{"compound": "beta-silicon nitride", "system": "carbon-on-silicon substitution complexed with a titanium-on-silicon substitution, charge +1, spin 1/2, about C1 symmetry, nucleus: N with 2 Si at 1.72 Å and 1 Ti at 1.88 Å, 2.77 Å from the atom with the most spin", "method": "HSE06", "principal ¹⁴N hyperfine value (smallest in size) [MHz]": 2.94, "principal ¹⁴N hyperfine value (middle in size) [MHz]": 3.04, "principal ¹⁴N hyperfine value (largest in size) [MHz]": 15.9, "core-polarization part of the isotropic ¹⁴N hyperfine coupling [MHz]": -4.14}